r²SCAN+rVV10 gives MgSnN [#12] an average Bader volume of Mg of 5.1 Å^3, an average Bader volume of Sn of 29.5 Å^3 and an average Bader volume of N of 19.2 Å^3.
r²SCAN+U gives Cs2NpI5Br [#107] an average Bader volume of Cs of 43.6 Å^3, an average Bader volume of Np of 20.8 Å^3, an average Bader volume of I of 53.5 Å^3 and an average Bader volume of Br of 45.0 Å^3.
DFT-r2SCAN gives GaAlSn [#11] an average Bader volume of Ga of 19.5 Å^3, an average Bader volume of Al of 15.3 Å^3 and an average Bader volume of Sn of 28.4 Å^3.
r²SCAN+U gives Nb3V(PO4)6 [#1] an average Bader volume of Nb of 8.8 Å^3, an average Bader volume of V of 7.8 Å^3, an average Bader volume of P of 2.8 Å^3 and an average Bader volume of O of 16.4 Å^3.
DFT-r2SCAN gives Hf3ZnO [#63] an average Bader volume of Hf of 16.7 Å^3, an average Bader volume of Zn of 20.7 Å^3 and an average Bader volume of O of 10.2 Å^3.
r²SCAN+rVV10 gives SrLaRh [#166] an average Bader volume of Sr of 32.4 Å^3, an average Bader volume of La of 33.2 Å^3 and an average Bader volume of Rh of 38.1 Å^3.
r²SCAN+rVV10 predicts that Sc2Cl3 [#12] has an average Bader volume of Sc of 15.3 Å^3 and an average Bader volume of Cl of 29.3 Å^3.
r²SCAN+U predicts that Li2CoCrO4 [P2/m] has an average Bader volume of Li of 2.9 Å^3, an average Bader volume of Co of 7.2 Å^3, an average Bader volume of Cr of 7.3 Å^3 and an average Bader volume of O of 11.6 Å^3.
DFT-r2SCAN predicts that Cm2Ti2O5S2 [#139] has a mean atomic basin volume of curium from Bader analysis of 16.6 Å^3, an average Bader volume of Ti of 7.4 Å^3, an average Bader volume of O of 14.5 Å^3 and an average Bader volume of S of 23.0 Å^3.
r²SCAN+rVV10 gives Na2InSbCl6 [R3] an average Bader volume of Na of 9.2 Å^3, an average Bader volume of In of 31.2 Å^3, an average Bader volume of Sb of 19.8 Å^3 and an average Bader volume of Cl of 34.2 Å^3.
DFT-r2SCAN predicts that Cs3YTa2O8 [P-3m1] has an average Bader volume of Cs of 34.9 Å^3, an average Bader volume of Y of 12.7 Å^3, an average Bader volume of Ta of 11.6 Å^3 and an average Bader volume of O of 18.6 Å^3.
DFT-r2SCAN gives Sc5Rh4Si10 [#127] an average Bader volume of Sc of 11.1 Å^3, an average Bader volume of Rh of 21.1 Å^3 and an average Bader volume of Si of 16.8 Å^3.
DFT-r2SCAN gives YZn3 [#63] an average Bader volume of Y of 16.2 Å^3 and an average Bader volume of Zn of 19.1 Å^3.
r²SCAN+rVV10 predicts that Ag2PuBr6 [P21/c] has an average Bader volume of Ag of 20.8 Å^3, an average Bader volume of Pu of 19.1 Å^3 and an average Bader volume of Br of 32.9 Å^3.
r²SCAN+U predicts that PbFeMo2O8 [#12] has an average Bader volume of Pb of 21.3 Å^3, an average Bader volume of Fe of 9.3 Å^3, an average Bader volume of Mo of 11.1 Å^3 and an average Bader volume of O of 17.0 Å^3.
r²SCAN+rVV10 gives TlCuHgBr4 [#11] an average Bader volume of Tl of 32.3 Å^3, an average Bader volume of Cu of 12.7 Å^3, an average Bader volume of Hg of 22.6 Å^3 and an average Bader volume of Br of 32.3 Å^3.
DFT-r2SCAN gives Li3CrH2O2 [Cmmm] an average Bader volume of Li of 3.0 Å^3, an average Bader volume of Cr of 8.4 Å^3, an average Bader volume of O of 13.8 Å^3 and an average Bader volume of H of 9.5 Å^3.
DFT-r2SCAN predicts that Sc3ZrGa12 [#123] has an average Bader volume of Sc of 11.2 Å^3, an average Bader volume of Zr of 15.0 Å^3 and an average Bader volume of Ga of 18.5 Å^3.
DFT-r2SCAN gives Ba2LuO4 [#139] an average Bader volume of Ba of 24.6 Å^3, an average Bader volume of Lu of 10.9 Å^3 and an average Bader volume of O of 15.6 Å^3.
r²SCAN+rVV10 gives Cs3Sc2ThTe6 [#12] an average Bader volume of Cs of 38.9 Å^3, an average Bader volume of Sc of 12.6 Å^3, an average Bader volume of Th of 24.5 Å^3 and an average Bader volume of Te of 46.3 Å^3.
DFT-r2SCAN gives ZrAu5 [C2/m] an average Bader volume of Zr of 12.8 Å^3 and an average Bader volume of Au of 19.3 Å^3.
DFT-r2SCAN predicts that Hf4CoGa [#97] has an average Bader volume of Hf of 18.3 Å^3, an average Bader volume of Co of 18.8 Å^3 and an average Bader volume of Ga of 20.3 Å^3.
DFT-r2SCAN gives SrHfAs2 [R-3m] an average Bader volume of Sr of 18.9 Å^3, an average Bader volume of Hf of 14.6 Å^3 and an average Bader volume of As of 32.5 Å^3.
r²SCAN+rVV10 predicts that C11H15N3O3 [#4] has an average Bader volume of C of 9.1 Å^3, an average Bader volume of H of 6.1 Å^3, an average Bader volume of O of 16.6 Å^3 and an average Bader volume of N of 10.0 Å^3.
DFT-r2SCAN gives Sc2HfNi [#63] an average Bader volume of Sc of 13.2 Å^3, an average Bader volume of Hf of 28.1 Å^3 and an average Bader volume of Ni of 25.5 Å^3.
r²SCAN+rVV10 predicts that C11H8Br3O7Re [#2] has an average Bader volume of Re of 13.6 Å^3, an average Bader volume of H of 4.5 Å^3, an average Bader volume of C of 9.5 Å^3, an average Bader volume of O of 16.5 Å^3 and an average Bader volume of Br of 33.2 Å^3.
DFT-r2SCAN gives CuAu2Sn4 [#12] an average Bader volume of Cu of 14.6 Å^3, an average Bader volume of Au of 24.7 Å^3 and an average Bader volume of Sn of 23.7 Å^3.
r²SCAN+rVV10 predicts that CdPSe2S [C2/m] has an average Bader volume of Cd of 17.5 Å^3, an average Bader volume of P of 13.4 Å^3, an average Bader volume of Se of 30.8 Å^3 and an average Bader volume of S of 27.6 Å^3.
r²SCAN+rVV10 gives RbMn3Sb5 [P6/mmm] an average Bader volume of Rb of 29.0 Å^3, an average Bader volume of Mn of 12.3 Å^3 and an average Bader volume of Sb of 33.7 Å^3.
DFT-r2SCAN gives Sb2O(SO4)2 [P41212] an average Bader volume of Sb of 19.1 Å^3, an average Bader volume of S of 3.5 Å^3 and an average Bader volume of O of 15.7 Å^3.
r²SCAN+U predicts that CaCuTeO5 [C2/c] has an average Bader volume of Ca of 12.3 Å^3, an average Bader volume of Cu of 11.1 Å^3, an average Bader volume of Te of 8.5 Å^3 and an average Bader volume of O of 13.6 Å^3.
DFT-r2SCAN gives WCr2Pt8 [#71] an average Bader volume of W of 12.2 Å^3, an average Bader volume of Cr of 10.3 Å^3 and an average Bader volume of Pt of 17.5 Å^3.